First-principles data

amorphous In-Zn mixed oxide with a molar In-to-Zn ratio of 1:3, nearest metal to an H on metal at an O vacancy holding two H (charge +2) | LAK on r2SCAN geometries (remark: such values missed their lab check; a learned potential made the glass) | size of the quadrupole coupling C_Q of ⁶⁷Zn (mean over 4 sites where that is Zn): 17.1 MHz | size of the quadrupole coupling C_Q of ⁶⁷Zn (lowest of 4 sites where that is Zn): 11.2 MHz | size of the quadrupole coupling C_Q of ⁶⁷Zn (highest of 4 sites where that is Zn): 24.7 MHz | scatter (1σ) of the size of the quadrupole coupling C_Q of ⁶⁷Zn (over 4 sites where that is Zn): 5.7 MHz
wurtzite AlN with Zn on 8.33% of the cation sites and Hf on 8.33% of the cation sites, (0001) film at -1% biaxial strain, one quasi-random Al40Zn4Hf4N48 cell | DFT (r2SCAN) (remark: not checked against measurements) | lattice constant a: 3.134 Å | lattice constant c: 5.050 Å
amorphous InGaZnO4, O atom (bonded to 2 In and 2 Zn at 1.96 to 2.30 Å), defect-free quenched configuration #4 | r2SCAN with semicore states (remark: such values missed their lab check; a learned potential made the glass) | quadrupole coupling C_Q of ¹⁷O: -3.16 MHz
Σ13 (31-40)[0001] symmetric tilt grain boundary in AlB2-type TiB2 | DFT (r2SCAN) (remark: not checked against measurements) | work of separation: 5.81 J/m²
α-cristobalite SiO2(101) with 4.9 single silanols per nm², surface O atom (bonded to Si, and to Mo of the adsorbate; 0.4 Å below the adsorbate-free surface's top heavy atom) beside the adsorbed product of the step O-H* + Mo(NtBu)2(NMe2)2 → O-Mo(NtBu)2(NMe2)* + HNMe2, coverage 0.61 per nm² | r2SCAN+rVV10 (remark: the product may have lower forms) | bond length O-Si: 1.60 Å | bond length O-Mo (to the adsorbate): 1.92 Å
Ru (0001), bare, reaction [C2H5S]* + HfCp(NMe2)3 → NMe2* + [C2H5S]Hf(C5H5)(NMe2)2 (HfCp(NMe2)3 = (cyclopentadienyl)tris(dimethylamido)hafnium) at a full inhibitor layer of diethyl sulfide (bound by Et2S → C2H5S* + C2H5*; 2.5 per nm²), lateral cell area 1.57 nm², under 10 Pa of gas | transition-state theory on optB88-vdW//r2SCAN+rVV10 (remark: not checked against measurements; with estimated vibrations) | log10 of the rate constant of the reaction from the adsorbed state in s⁻¹ (250 °C): -18.7
antipolar Pbca polymorph of ZrO2 containing 3.12% gadolinium in its cation sublattice and 1.56% fluorine in its anion sublattice, fully relaxed Zr31GdO63F supercell, one special quasi-random structure | r2SCAN+rVV10 | effective coordination number of Gd: 7.0 | mean bond length of Gd: 2.281 Å | effective coordination number of Zr: 6.8 | mean bond length of Zr: 2.150 Å | effective coordination number of O: 3.4 | mean bond length of O: 2.150 Å
P-on-In defect near the interface of Al2O3 on an In-terminated InP(001) substrate, 0.9 Å into the InP from interface 1, the upper cation-terminated (001) face of InP against Al2O3, at a site bonded to 3 O + 2 P | TASK (remark: one site in one model; a charge may be bound only by the small cell; the same calculation in HSE06 missed its lab check) | effective correlation energy U (charge -1): 0.25 eV
rutile TiO2 with 2 Y for Ti and 1 O vacancy in 8 formula units, lowest arrangement found, (110) film clamped to the lattice of RuO2, space group Cm, the ideal rutile cell's axes a ≤ b | DFT (LDA) (remark: not checked against measurements; the rutile cell is partly reconstructed; for one orientation of the dopants; the cell is polar, so this may be a frozen ferroelectric's response; undoped rutile TiO2 comes out much too soft; includes local shifts around the defects) | ionic polarization from formal charges: 1.7 μC/cm²
amorphous 2:2:1 indium-gallium-zinc oxide, O atom (bonded to 2 In, 1 Ga and 1 Zn; 3.96 Å from the defect) at interstitial H (charge -1; as H on metal; nearest metals Ga at 1.7 Å, Zn at 1.8 Å, Zn at 2.7 Å, Ga at 3.0 Å and Ga at 3.1 Å) | HSE06 on r2SCAN geometries (remark: such values missed their lab check; a learned potential made the glass; usually not the lowest form at this charge) | quadrupole coupling C_Q of ¹⁷O: 1.59 MHz
β-Si3N4(0001) with NH2 and NH coverages of 6.0 and 6.0 nm⁻², band of the umbrella of CH3 bonded to C (mixed with the wag of CH2 bonded to C and N; 4 modes per cell) at the reacting site after the step N-H* + Hf(NEtMe)4 → N-Hf(NEtMe)3* + HNEtMe, simulation cell of 1.5 nm² | r2SCAN+rVV10 (remark: such values missed their lab check in r2SCAN+rVV10; the product may have lower forms) | harmonic wavenumber (intensity-weighted mean): 1376 cm-1 | harmonic wavenumber with D in place of H: 1123 cm-1
dissociation of adsorbed CH3CH(CH3)O into adsorbed CH3C(CH3)O and H on Ni(111) | harmonic transition-state theory on RPBE//rev-vdW-DF2 | log10 of the forward rate constant in s⁻¹ (200 °C): 3.7 | log10 of the forward rate constant in s⁻¹ (300 °C): 5.3 | log10 of the forward rate constant in s⁻¹ (400 °C): 6.5 | log10 of the backward rate constant in s⁻¹ (300 °C, per site at unit coverages): 8.7
gaseous PtCl2, name: platinum dichloride | ωB97M-V without VV10//ωB97X-D3(BJ) | dipole moment: 0.00 D
dissociation of adsorbed SiH2I2 into adsorbed SiHI2 and H on Mo(110) | rev-vdW-DF2 (remark: this method missed its lab check; it probably has a faster way to split; only an estimate, as no saddle converged; a reactant or product has no intact minimum) | energy of the transition state relative to the gas-phase reactant: -0.86 eV
gaseous PbH2 | ωB97M-V//PBE0-D3(BJ) | ground-state spin multiplicity: 1
adsorbed methanol (MeOH) on the bare (100) facet of TiN, non-dissociative adsorption, θ = 0.86 nm⁻² | RPBE (remark: the same calculation in r2SCAN+rVV10 missed its lab check; the program warned about an electronic state) | adsorption energy (negative if bound): -0.21 eV
Ta (space group Im-3m), r2SCAN structure | r2SCAN with spin–orbit coupling | mean Fermi velocity: 6.72 ×10⁵ m/s
SiF(ads) on TiSi2(111) (C54 phase, Si termination) with a precoverage of 17.6 Si/nm², A = 1.36 nm² | rev-vdW-DF2 (remark: this method missed its lab check on clean surfaces; the surface itself rearranges; the layer rearranges into a lower form than its reference; the layer has a lower arrangement that the search missed; the search may have missed a lower arrangement of the layer) | formation energy (against HF(g), SiH4(g) and H2(g)): -1.65 eV
the reaction Zr(cyclo[CCHCHCHCH])(N(CH3)2)3* → Zr(N(CH3)2)3* + cyclo[CCHCHCHCH]* on Si-terminated ZrSi2(021) (axes c < a < b) | RPBE//rev-vdW-DF2 | activation barrier from the adsorbed reactant: 1.32 eV
Y adatom on free-standing 1H-WS2 monolayer with a W monovacancy, at the saddle point for penetration through the sheet | r2SCAN+rVV10 | distance from the sheet's mid-plane: 2.24 Å | Bader charge of Y: 1.92 e | Hirshfeld moment of Y: 0.03 μB | net spin moment: 1 μB | shortest Y-S distance: 2.44 Å | deformation energy of the sheet: 1.46 eV
Si2N2O/Si(001) interface, Si dangling bond (backed by three Si, a centre of the Pb family) near the interface, 0.8 Å into the Si from interface 1, total charge +1, reaction: among the atoms of Si-H + H in a bond of the channel, a step that breaks Si-H and forms Si-Si and H-H | DFT (r2SCAN) (remark: one path at one site in one model; the same calculation in HSE06 missed its lab check) | energy of the initial state relative to the neutral dangling bond alone, H2 in the gas and a hole at the valence edge of Si: -0.20 eV | energy of the final state relative to the neutral dangling bond alone, H2 in the gas and a hole at the valence edge of Si: 0.43 eV
GaAs (space group F-43m), slip by 1/2[1-10] on (111), in the shuffle set, under 2% tensile biaxial strain in the plane | HSE06 on r2SCAN geometries (remark: not checked against measurements; the cell has little or no gap) | unstable stacking fault energy (also relaxed sideways): 1280 mJ/m²
hydroxylated monoclinic HfO2(001) with 7.6×10¹⁴ cm⁻² bridging OH groups, reaction O-H* + O-Hf(NMe2)3* → (O)2Hf(NMe2)2* + HNMe2 (later ligand exchange; following O-H* + Hf(NMe2)4 → O-Hf(NMe2)3* + HNMe2; the grafted Hf is bonded to two O and one OH of the surface), surface supercell of 1.06 nm² | transition-state theory on r2SCAN+rVV10 (remark: this method missed its lab check on barriers) | log10 of the rate constant of crossing the barrier in s⁻¹ (100 °C): 8.3 | log10 of the rate constant of crossing the barrier in s⁻¹ (200 °C): 9.3 | log10 of the rate constant of crossing the barrier in s⁻¹ (300 °C): 10.0 | log10 of the rate constant of crossing the barrier in s⁻¹ (400 °C): 10.5
ordered Hf0.5Zr0.5O2 (space group Pc), oxygen divacancy (Vac_O–Vac_O), ordered alloy, lowest-energy configuration for each charge state | hybrid DFT (HSE06) (remark: not checked against measurements) | lowest principal value of the elastic dipole (positive if it expands the crystal) (charge 0): -8.9 eV | middle principal value of the elastic dipole (positive if it expands the crystal) (charge 0): -3.9 eV | highest principal value of the elastic dipole (positive if it expands the crystal) (charge 0): -2.8 eV
wurtzite AlN, Si-vacancy pair (Si_Al–Vac_N), charge 0, atom: N with 1 Si at 1.85 Å and 3 Al at 1.91 to 1.93 Å, 1.8 Å from the defect | HSE06 ΔSCF on r2SCAN geometries (remark: such values missed their lab check) | core-level N 1s binding-energy shift (relative to the perfect crystal): 0.27 eV
the gas-phase dissociation AlH3(NCMe)⁺ → AlH2(NCMe)⁺ + H, NCMe: acetonitrile | ωB97M-V//ωB97X-D3(BJ) (remark: not checked against measurements) | dissociation energy at 0 K: 0.29 eV
wurtzite GaN alloyed with Sc at 50% of the cation sites, (0001) epitaxial film, +3% biaxial strain, alloy modeled by one Ga24Sc24N48 SQS, polarization reversal of 48 formula units along the lowest path found without constraints | HSE06 on r2SCAN+rVV10 geometries | computed band gap (at the transition state): 2.69 eV
1T-HfS2-monolayer-supported Co3 cluster, most stable flat-lying geometry | r2SCAN+rVV10 | shortest Co-Co distance within the cluster: 2.44 Å | shortest distance to a surface S atom: 2.12 Å | net Bader charge on the cluster: 0.80 e | net Hirshfeld spin moment on the cluster: 3.5 μB | adhesion energy against the free cluster frozen in this shape (positive if bound): 6.69 eV
indiffusion of atomic hydrogen at the aluminum/rhodium-terminated RhAl(110) surface, the most weakly bound atom of an adsorbed layer of 10.6 H atoms/nm² (8 per cell), with the others left on the surface, from its most stable site on the surface to that up to 2.15 Å deep, no tunneling | RPBE + harmonic transition-state theory on rescaled rev-vdW-DF2 geometries and vibrations (remark: not checked against measurements; rough, as the saddle is mainly a motion of other atoms) | log10 of the rate constant in s⁻¹ (200 °C): 0.8 | log10 of the rate constant in s⁻¹ (300 °C): 3.0 | log10 of the rate constant in s⁻¹ (400 °C): 4.5
amorphous 1:3:6 indium-gallium-zinc oxide, O atom (neighbours Ga at 1.86 Å (which has 4 O), Zn at 1.96 Å (4 O), In at 2.15 Å (6 O); 2.49 Å from the defect) at an O vacancy (charge +2; the missing O was bonded to 1 Ga and 3 Zn; nearest metals Zn at 2.1 Å, Ga at 2.3 Å, Zn at 2.5 Å, Zn at 2.6 Å and Zn at 3.1 Å) | LAK with a full core hole on r2SCAN geometries (remark: such values missed their lab check; a learned potential made the glass; includes a lasting rearrangement of the glass) | shift of the onset of the O K-edge absorption (relative to the same atom without the defect): -0.36 eV | shift of the centroid of the O K-edge absorption (relative to the same atom without the defect): 0.30 eV
gaseous OsO2, name: osmium dioxide | r2SCAN-D4//ωB97X-D3(BJ) (remark: the singlet is spin-contaminated, so the true gap is probably about twice this) | electronic energy of the singlet relative to the triplet: 0.24 eV
amorphous 2:1:2 indium-gallium-zinc oxide, O atom (bonded to 3 In and 1 Zn at 2.04 to 2.23 Å), defect-free quenched configuration #2 | r2SCAN with semicore states (remark: such values missed their lab check; a learned potential made the glass) | quadrupole coupling C_Q of ¹⁷O: 2.87 MHz